First-principles data

monoclinic Sn$_2$PtLa$_2$ (C2/m), (010) facet, slab thickness = 4.6 Å by DFT-r2SCAN -> work function Φ 2.9 eV
monoclinic Bi$_4$AuPd (P2$_1$/c), (010) facet, slab thickness = 6.8 Å by r2SCAN+SOC -> work function Φ 4.1 eV
cubic In$_2$Ir (Fm-3m), (110) facet, slab thickness = 8.9 Å by DFT-r2SCAN -> work function Φ 4.4 eV
HfPdSi2 (Pmc21), (010) surface, 13.9 Å film by r2SCAN+rVV10+SOC -> work function Φ 3.5 eV
Co3PdNi (R3m), (11-20) surface, 5.1 Å film by DFT-HSE06 (remark: doubtful: the run may have ended in a false, metastable or unconverged electronic or spin state) -> work function Φ 4.2 eV
rhombohedral In$_2$Au$_4$Sb (R-3m), (11-20) facet, slab thickness = 3.6 Å by DFT-PBEsol -> work function Φ 4.5 eV
tetragonal CuCo$_3$ (P4/mmm), (110) facet, slab thickness = 3.5 Å by DFT-r2SCAN -> work function Φ 4.6 eV
tetragonal MnScGe (I4/mmm), (001) facet, slab thickness = 20.1 Å by DFT-PBEsol -> work function Φ 3.4 eV